Simulation summary

* Hf2Ga5 [P4/mbm]: DFT (r2SCAN) reflectivity (450 nm) 53 %, reflectivity (550 nm) 57 %, reflectivity (633 nm) 58 %, reflectivity (650 nm) 60 %
* ZnPd₆Co [P4/mmm]: DFT (r2SCAN) reflectivity (450 nm) 62 %, reflectivity (550 nm) 65 %, reflectivity (633 nm) 69 %, reflectivity (650 nm) 69 %
* AuPdZr₂ [P4/mmm]: DFT (r2SCAN) reflectivity (450 nm) 43 %, reflectivity (550 nm) 59 %, reflectivity (633 nm) 72 %, reflectivity (650 nm) 73 %
* Mg6AlSn [P4/mmm]: DFT (r2SCAN) reflectivity (450 nm) 80 %, reflectivity (550 nm) 77 %, reflectivity (633 nm) 76 %, reflectivity (650 nm) 75 %
* CaPdZn2Ga [Imm2]: DFT (r2SCAN) reflectivity (450 nm) 65 %, reflectivity (550 nm) 75 %, reflectivity (633 nm) 73 %, reflectivity (650 nm) 74 %
* Ga₂PdMg₄ [Cmmm]: DFT (r2SCAN) reflectivity (450 nm) 66 %, reflectivity (550 nm) 64 %, reflectivity (633 nm) 69 %, reflectivity (650 nm) 69 %
* CaLa2Pt4Ge3 [P-4m2]: DFT (r2SCAN) reflectivity (450 nm) 44 %, reflectivity (550 nm) 38 %, reflectivity (633 nm) 44 %, reflectivity (650 nm) 44 %
* Al₄Zn₂Sr₃ [P-6m2]: DFT (r2SCAN) reflectivity (450 nm) 46 %, reflectivity (550 nm) 52 %, reflectivity (633 nm) 60 %, reflectivity (650 nm) 61 %